Simulation summary

- hydroxylated monoclinic HfO2(-111), with 2.3 terminal OH and 2.3 bridging OH per nm², band of the Ta-Cl stretch of Cl bonded to Ta (one mode per cell) at the reacting site after the step O-H* + TaCl5 → O-TaCl4* + HCl, 1.3 nm² cell: rev-vdW-DF2 (remark: the product may have lower forms) avg. bond length (stretching bonds) 2.332 Å
- otherwise H-covered Si(110), band of the Si-H stretch of SiH bonded to three Si (one mode per cell) at the reacting site after the step Si2H6(g) → SiH3* + SiH3* (at two bonded surface atoms (bare Si and bare Ge)), 1.3 nm² cell: rev-vdW-DF2 (remark: the product may have lower forms) avg. bond length (stretching bonds) 1.503 Å
- α-cristobalite SiO2(101) with 4.9 single silanols per nm², band of the Si-O stretch of OH bonded to Si (mixed with the bend of OH bonded to Si; motion of the slab's own bonds; 6 modes per cell) at the reacting site after the step Hf-O-H* + TiCl4 → Hf-O-TiCl3* + HCl (earlier: HfCl4 binds at O-H and loses Cl as HCl, then H2O replaces the grafted group's Cl with OH, releasing HCl (three times)), 1.6 nm² cell: r²SCAN+rVV10 (remark: the product may have lower forms) avg. bond length (stretching bonds) 1.617 Å, Cartesian harmonic force constant k coupling the two atoms along their bond 28.4 eV/Å², weight of the assigned motion in the band 60 %
- Ru(0001) with a (2×2) O adlayer at quarter-monolayer coverage in hcp hollows, band of the C-H stretch of CH3 bonded to C (the lower in wavenumber of 2 such; one mode per cell) at the reacting site after the step ZnEt2 → ZnEt* + Et*, 1.0 nm² cell: r²SCAN+rVV10 (remark: the product may have lower forms) avg. bond length (stretching bonds) 1.128 Å, Cartesian harmonic force constant k coupling the two atoms along their bond 21.2 eV/Å²
- iridium(111) carrying a quarter monolayer of oxygen in fcc hollows, (2×2), band of the symmetric C-H stretch of CH2 bonded to C and Ir (one mode per cell) at the reacting site after the step Pt(MeCp)Me3 → C9H15Pt* + H* (Pt(MeCp)Me3 dissociates at a C-H bond of the ring's methyl), 1.0 nm² cell: r²SCAN+rVV10 (remark: the product may have lower forms) avg. bond length (stretching bonds) 1.092 Å, Cartesian harmonic force constant k coupling the two atoms along their bond 30.3 eV/Å²
- OH-terminated α-Al2O3(0001) with 15.3 bridging OH nm⁻², band of the Al-O stretch of OH bonded to two Al (2 modes per cell) at the reacting site after the step O-H* + Si(nPr)Cl3 → O-Si(nPr)Cl2* + HCl, 1.4 nm² cell: PBEsol (remark: the product may have lower forms) avg. bond length (stretching bonds) 1.813 Å
- β-Si3N4(0001) with 6.0 NH2 and 6.0 NH per nm², band of the symmetric N-H stretch of NH2 bonded to Si (one mode per cell) at the reacting site before the step N-H* + N-Hf(NH2)3* → (N)2Hf(NH2)2* + NH3 (earlier: HfCl4 binds at N-H and loses Cl as HCl, then NH3 replaces the grafted group's Cl with NH2, releasing HCl (three times)), 1.5 nm² cell: r²SCAN+rVV10 avg. bond length (stretching bonds) 1.014 Å, Cartesian harmonic force constant k coupling the two atoms along their bond 41.0 eV/Å²
- InGaZnO4 (amorphous, surface OH: 6.9 nm⁻²), band of the Ga-O stretch of OH bonded to Ga (the higher in wavenumber of 2 such; one mode per cell) at the reacting site before the step O-ZrCl3* + H2O → O-ZrCl2(OH)* + HCl (earlier: ZrCl4 binds at O-H and loses Cl as HCl), 1.2 nm² cell: rev-vdW-DF2 (remark: one small patch, and a learned potential made the glass; other bonds also changed, which the equation doesn't show) avg. bond length (stretching bonds) 1.805 Å
- (10-10) surface of GaN with one NH2 group bonded to each outermost gallium and one hydrogen atom to each outermost nitrogen, band of the N-H stretch of weakly hydrogen-bonded NH bonded to three Ga (one mode per cell) at the reacting site before the step N-H* + SiMe3(NMe2) → N-SiMe3* + HNMe2, 1.0 nm² cell: rev-vdW-DF2 avg. bond length (stretching bonds) 1.037 Å
- bare (111)-oriented Rh, band of the C-H stretch of CH3 bonded to N (the higher in wavenumber of 2 such; 2 modes per cell) at the reacting site before the step NMe2* + H* → HNMe2 (earlier: HNMe2 dissociates at a bond to H), 1.0 nm² cell: PBEsol avg. bond length (stretching bonds) 1.109 Å
- zinc-blende ZnS(110), with one H2S for each top Zn, a third of them split into SH and H, band of the free S-H stretch of hydrogen-bonded SH2 bonded to Zn (one mode per cell) at the reacting site before the step S-H* + HfCl4 → S-HfCl3* + HCl, 1.2 nm² cell: rev-vdW-DF2 avg. bond length (stretching bonds) 1.361 Å